First-principles data

formula	system	functional	remark	isotropic hyperfine parameter a for ²⁷Al [MHz]	axial part b of the aluminum-27 hyperfine interaction (A∥ = A$_{iso}$ + 2b) [MHz]
wurtzite aluminium nitride	complex formed by a Sc dopant on an Al site and a Zr dopant on an Al site (Sc$_\text{Al}$–Zr$_\text{Al}$), charge 0, spin 1/2, about C1 symmetry, nucleus: Al with 4 N at 1.88 to 1.89 Å, 5.31 Å from the atom with the most spin	PBEsol on HSE06 geometries	the isotropic part lacks core polarization	18.0	0.66